adsorbed 4-atom Nb cluster on hydroxylated monoclinic-phase HfO$_{2}$(-111) carrying 2.3 terminal and 2.3 bridging OH per nm², unreacted with the surface by rev-vdW-DF2 (remark: the same calculation in r2SCAN+rVV10 missed its lab check; rests on an intact structure that is metastable against reacting with the surface) → energy of the heaped or upright form less the flat-lying form 0.54 eV
hydroxylated α-Al$_{2}$O$_{3}$(0001) surface with 15.3 bridging OH groups per nm², surface O atom (bonded to 2 Al, and to Ta of the adsorbate; 0.1 Å above the adsorbate-free surface's top heavy atom; one of 2 alike) beside the adsorbed product of the step O-H* + O-TaCl4* → (O)2TaCl3* + HCl (earlier: TaCl5 binds at O-H and loses Cl as HCl), surface coverage 0.73 nm⁻² by r2SCAN ΔSCF on r2SCAN+rVV10 geometries (remark: its lab check passed, but had no case like this; the product may have lower forms) → core-level O 1s binding energy (from the vacuum level of the adsorbate-free surface, calibrated to one measured line) 534.52 eV, core-level O 1s binding-energy shift (relative to the substrate's own line) 0.28 eV, initial-state part of the O 1s shift (relative to the substrate's own line) 0.81 eV, final-state (screening) part of the O 1s shift (relative to the substrate's own line) -0.53 eV
wurtzite AlN (space group P63mc), Be on Al's site next to a vacancy of N, charge +1, spin 1/2, about Cs symmetry, nucleus: Al with 4 N at 1.88 to 1.91 Å, 3.11 Å from the atom with the most spin by r2SCAN on HSE06 geometries → quadrupole coupling eQVzz/h of ²⁷Al -2.64 MHz, net spin on the atom (in its Voronoi cell) 0.003 electrons
β-Ga2O3 (space group C2/m), K on Ga's site, on the Ga site with 6 O neighbours at a mean 2.00 Å, net spin 0 μB at charge 0 and 1 μB at charge -1 by HSE06 (remark: a lower electronic state was found; one charge is never the lowest (negative U); the host also self-traps holes; from an extrapolated curve; such barriers missed their lab check, and real ones can be far lower) → Marcus capture barrier (hole capture at charge -1) 0.22 eV
T-phase (P42/nmc) ZrO$_{2}$ (001) film with 6 layers of metal ions and vacuum on both sides, indexing cell 3.6 Å × 3.6 Å × 5.2 Å, NH$_{3}$ uptake of 1 per 26 Å² per side by r2SCAN+rVV10 (remark: not checked against measurements; the film left that phase as it relaxed, and what it became depends on the search) → mean bond length of O bound to 4 cations (at the surface) 2.23 Å, mean Bader charge of O bound to 4 cations (at the surface) -1.36 e
Sc transport along the (10-12)/[1-210] symmetric tilt grain boundary in hexagonal close-packed Ru by PBEsol (remark: the same calculation in r2SCAN missed its lab check) → migration barrier of the pair of substitutional Sc and a vacancy on Ru sites (along [1-210]) 2.57 eV, migration barrier of the pair of substitutional Sc and a vacancy on Ru sites (along [10-1-1]) 3.40 eV
initially bare α-quartz SiO2(0001), closed by siloxane bridges, then modified (added HF: 0.7 per nm²), recoil ejection of SiF from the surface, kick along the outward normal to the group SiF as a whole, which has 3 Si-O bonds to the surface and whose Si lies 1.52 Å below the highest atom, 1.44 nm² cell at 0 K by PBEsol on r2SCAN geometries (remark: not checked against measurements) → frozen-atom removal energy (to take neutral SiF far away with every atom frozen) 16.14 eV
non-crystalline Ga-Zn oxide of metal composition Ga:Zn = 1:2, O atom (bonded to 2 Ga and 1 Zn at 1.83 to 1.93 Å) (the lower in coupling of 2 such), quenched structure 3, no defects by LAK on r2SCAN geometries (remark: such values missed their lab check; a learned potential made the glass) → quadrupole coupling C_Q of ¹⁷O 4.24 MHz
amorphous In-Zn oxide (In:Zn = 2:1), In atom (bonded to 5 O; 2.54 Å from the defect) at an O vacancy (charge 0; the missing O was bonded to 3 In; nearest metals In at 1.9 Å, In at 2.0 Å, In at 2.5 Å, Zn at 3.0 Å and Zn at 3.1 Å) by HSE06 on r2SCAN geometries (remark: such values missed their lab check, which had only other elements; a learned potential made the glass) → quadrupole coupling C_Q of ¹¹⁵In 230 MHz
4H-SiC(0001) surface functionalized with one OH at each top-layer Si site, C atom (in CHF2; bonded to H and 2 F, and to O of the surface) of reacted CF2 (turned into CHF2 (with H from the slab, on O)), surface coverage 1.02 nm⁻² by r2SCAN ΔSCF on r2SCAN+rVV10 geometries (remark: not checked against measurements; an idealized termination; other products may be lower) → core-level C 1s binding-energy shift (relative to C bonded to 2 F in gaseous CF2) -2.42 eV, initial-state part of the C 1s shift (relative to C bonded to 2 F in gaseous CF2) 0.15 eV, final-state (screening) part of the C 1s shift (relative to C bonded to 2 F in gaseous CF2) -2.57 eV
the reaction Ir(MeCp)(cod)* → Ir(MeCp)* + cod* on Ir(211) precovered with 7.7 O per nm², 1.82 nm² cell, cod: 1,5-cyclooctadiene by r2SCAN+rVV10//rev-vdW-DF2 (remark: the same calculation in rev-vdW-DF2 missed its lab check on clean surfaces' barriers; DFT didn't follow the whole path) → energy of the transition state relative to the gas-phase reactant -1.64 eV
diamond cubic Si (space group Fd-3m), W on Si's site, charge -1, spin 1/2, about D2d symmetry, nucleus: Si with 4 Si at 2.35 to 2.36 Å, 3.88 Å from the atom with the most spin, mean of 8 alike by PBEsol on HSE06 geometries → net spin on the atom (in its Voronoi cell) 0.006 electrons
HCl-mediated splitting of the Hf–O bond in the Hf(OH)$_{3}$-OSi(OH)$_{3}$ cluster model of hafnium silicate in aqueous media, 3 extra explicit H2O, [preassociated etchant] = 1 M, via initial coordination of the entering group to the metal by LC-ωPBE-D3(BJ)/SMD//B3LYP-D4 (remark: this method missed its lab check; the metal has fewer neighbors than in many solids, so may react far more easily than its film; the metal may hold too few waters; ωB97M-V's barriers on metals are below measured ones; forms with a further bridge, which can be much lower, were left out) → log10 of the Eyring rate per bond in s⁻¹ (25 °C, 1 mol/L of preassociated etchant) 0.5
non-crystalline In-Zn oxide of metal composition In:Zn = 1:1, In atom (bonded to 5 O; 2.76 Å from the defect) at an O vacancy holding two H (charge +2; as one H on metal and a hydroxyl; the missing O was bonded to 3 In and 1 Zn; nearest metals Zn at 1.8 Å, In at 2.2 Å, In at 2.3 Å, In at 2.8 Å and In at 3.0 Å) by r2SCAN (remark: not checked against measurements; a learned potential made the glass; without the cell's charged background, about 0.2 eV higher per unit of positive charge; with the core hole its sign may differ) → initial-state In 1s binding-energy shift (relative to its element's mean in the defect-free film) 0.36 eV, initial-state In 1s binding-energy shift (relative to the same atom without the defect) -0.08 eV
reaction of HF with ScF$_{2}$(H$_{2}$O)–NHSc(OH)$_{2}$(H$_{2}$O) (model compound for ScN) that cleaves the Sc–N linkage in aqueous solution, with 3 extra explicit water molecules and 1 M etchant, route where the new group first attaches to the metal by LC-ωPBE-D3(BJ)/SMD//B3LYP-D4 (remark: this method missed its lab check; the change with temperature is unreliable; the metal has fewer neighbors than in many solids, so may react far more easily than its film; the metal may hold too few waters; ωB97M-V's barriers on metals are below measured ones; forms with a further bridge, which can be much lower, were left out) → log10 of the Eyring rate per bond in s⁻¹ (80 °C, 1 mol/L of etchant) 5.3
amorphous InGaZnO4 (cooled at 3 K/ps), O atom (neighbours Ga at 1.90 Å (which has 4 O), Ga at 1.91 Å (4 O), In at 2.31 Å (7 O), In at 2.63 Å (5 O); 2.82 Å from the defect) at an O vacancy holding two H (charge 0; as two H on metals; the missing O was bonded to 2 In and 2 Zn; nearest metals In at 2.0 Å, Zn at 2.0 Å, Zn at 2.2 Å, In at 2.7 Å and Ga at 3.3 Å) by HSE06 on r2SCAN geometries (remark: such values missed their lab check; a learned potential made the glass; the sign means little, as η is near 1) → quadrupole coupling C_Q of ¹⁷O 3.56 MHz, field-gradient asymmetry η 0.95